* In0.3125Ga0.6875As0.4375P0.5625/In0.5Al0.375Ga0.125P heterostructure, strained to GaAs (001): HSE06 + spin-orbit coupling CBM of In0.5Al0.375Ga0.125P relative to In0.3125Ga0.6875As0.4375P0.5625 0.210 eV, VBM of In0.3125Ga0.6875As0.4375P0.5625 relative to In0.5Al0.375Ga0.125P 0.448 eV, computed energy gap of In0.3125Ga0.6875As0.4375P0.5625 1.54 eV, computed energy gap of In0.5Al0.375Ga0.125P 2.20 eV
* GaN/In0.125Al0.6875Ga0.1875N on GaN(0001): HSE06 + spin-orbit coupling CBM of In0.125Al0.6875Ga0.1875N relative to GaN 0.334 eV, computed energy gap of GaN 3.22 eV
* Ge0.9375Sn0.0625/GaAs0.375Sb0.625 on In0.325Ga0.675As(110): HSE06 + spin-orbit coupling (remark: this method failed a lab check: barrier for electrons) CBM of GaAs0.375Sb0.625 relative to Ge0.9375Sn0.0625 0.483 eV
* Al0.625Ga0.375N/AlN heterostructure, strained to Al0.875Ga0.125N (10−10): HSE06 + spin-orbit coupling CBM of AlN relative to Al0.625Ga0.375N 0.547 eV, computed energy gap of Al0.625Ga0.375N 4.68 eV, computed energy gap of AlN 5.60 eV
* In0.5625Ga0.4375As/Al0.3125Ga0.6875As0.4375Sb0.5625 heterostructure, strained to InP (001): HSE06 + spin-orbit coupling CBM of Al0.3125Ga0.6875As0.4375Sb0.5625 relative to In0.5625Ga0.4375As 0.837 eV, VBM of In0.5625Ga0.4375As relative to Al0.3125Ga0.6875As0.4375Sb0.5625 -0.310 eV, computed energy gap of In0.5625Ga0.4375As 0.601 eV, computed energy gap of Al0.3125Ga0.6875As0.4375Sb0.5625 1.13 eV
* Si0.40625Ge0.59375/Si0.875Sn0.125 heterostructure, strained to Si (001): HSE06 + spin-orbit coupling CBM of Si0.875Sn0.125 relative to Si0.40625Ge0.59375 -0.241 eV, VBM of Si0.40625Ge0.59375 relative to Si0.875Sn0.125 0.127 eV, computed energy gap of Si0.40625Ge0.59375 0.713 eV, computed energy gap of Si0.875Sn0.125 0.600 eV
* Ge/GaAs0.6875Sb0.3125 on Ge(110): HSE06 + spin-orbit coupling (remark: this method failed a lab check: barrier for electrons) CBM of GaAs0.6875Sb0.3125 relative to Ge 0.103 eV
* In0.5625Ga0.4375As/In0.5Al0.0625Ga0.4375As0.5625Sb0.4375 heterostructure, strained to InP (001): HSE06 + spin-orbit coupling CBM of In0.5Al0.0625Ga0.4375As0.5625Sb0.4375 relative to In0.5625Ga0.4375As 0.325 eV, VBM of In0.5625Ga0.4375As relative to In0.5Al0.0625Ga0.4375As0.5625Sb0.4375 -0.473 eV, computed energy gap of In0.5625Ga0.4375As 0.601 eV, computed energy gap of In0.5Al0.0625Ga0.4375As0.5625Sb0.4375 0.453 eV